Calculated properties

* Pt3Ag (space group C2/m), neutral Pt-on-Ag antisite, 36-atom cell, Ag-rich: MACE-MPA-0 (machine-learned potential) formation energy 0.28 eV
* NiCuSn2 (space group P-3m1), Pb replacing Sn, 1 of 18 replaced: SevenNet-0 (machine-learned potential) ΔE_sub 0.52 eV
* BaAg6P2 (space group P4/mmm), neutral Ag vacancy (14-fold site), calculated in a cell of 36 atoms: r²SCAN-L (remark: doubtful) DOS within ~0.4 eV of E_F 0.274 states/eV per atom
* Yb3Pt4 (space group R-3), neutral Pt vacancy (site 1 of 3), calculated in a cell of 28 atoms: TPSS DOS within ~0.4 eV of E_F 0.467 states/eV per atom
* beta-Co2As2O7 (space group C2/m), (110) surface, 9.9 Å film: GGA-PBEsol (remark: doubtful: the cells may differ in a second way, such as a distortion that only some of them made, so their differences needn't come from the stated change) γ_surf 0.55 J/m^2
* Ba2La4As3N2 (space group I4/mmm), (101) facet, 4.8 Å thick film: vdW-DF3-opt2 computed E_g 0.00 eV
* alpha-Ta2C (space group P-3m1), Ga substituting for Ta, 5.56% Ga: GGA-PBEsol DOS within ~0.4 eV of E_F 0.315 states/eV per atom
* ordered GeS0.375Se0.5Te0.125 (space group Pm), neutral Se vacancy (site 4 of 4), 32-atom cell, μ_i = μ_i(pure element): r²SCAN+rVV10 formation energy 2.48 eV
* MgCu2SiS4 (space group Pmn21), W substituting for Cu, 1 in 8: r²SCAN ΔE_sub 4.92 eV
* ordered Mg0.4Cd0.2Zn0.4O (space group Imm2), Cu replacing Zn (site 1 of 2), 1 of 10 replaced: r²SCAN+rVV10 (remark: doubtful: it includes the strain energy of another functional's geometry) ΔE_sub 2.55 eV
* Y2AuZn (space group P4/mmm): rev-vdW-DF2 DOS within ~0.4 eV of E_F 0.750 states/eV per atom
* ordered Cd0.2Zn0.8Te (space group Cm), (010) facet, 8.7 Å thick film: HSE ionization potential 5.76 eV